compound  system  method  remark  charge state stable throughout the band gap of amorphous InGaZn4O7 [e]
a regular Hf atom (as a self-trapping site) near the interface of amorphous HfO2 on amorphous InGaZn4O7  0.6 Å into the amorphous HfO2 from interface 1, at a site bonded to 5 O  TASK  one site in one model; shallow levels aren't counted  0.00